crystal, symmetry, system, functional, remark, result
Rb2AuBi, Cmcm, -, PBEsol, -, wavenumber of the lowest-lying optical phonon at the Brillouin zone centre (negative if imaginary) 22.64 cm^-1
AlPtHfLi, "F-43m, no. 216", -, PBEsol, without LO-TO splitting, highest optical phonon frequency at Γ 417 cm^-1
KGeO6I, "P312, no. 149", -, r2SCAN+D3(BJ), doubtful, hole effective mass (harmonic mean over directions) 4.789 m_0
Zn2Ni4La, "I4/mmm, no. 139", -, PET-OMat-S (machine-learned potential), -, cell volume per atom 14.5 Å³/atom
AuAg2MnS4, "I-42m, no. 121", (001) in-plane biaxial strain of -0.5%, PBEsol+DMFT, -, max. long-lived d moment (PM state) 2.806 μ_B; largest instantaneous d-shell moment m_inst 3.216 μ_B
NaRb2AsBr2Cl4, "I4/mmm, no. 139", at the lattice parameters of Cs2NaAsBr2Cl4, PBEsol, -, wavenumber of the lowest-lying optical phonon at the Brillouin zone centre (negative if imaginary) -45.13 cm^-1; mean electronic dielectric constant ε∞ 3.385; directionally averaged long-wavelength refractive index 1.840; ne − no 0.089
ZrCaP2O8, "C2/m, no. 12", -, MACE-MPA-0 (machine-learned potential), -, cell volume per atom 13.8 Å³/atom
Ni2Pt3, "C2/m, no. 12", -, HSE06, -, E_form -0.28 eV atom⁻¹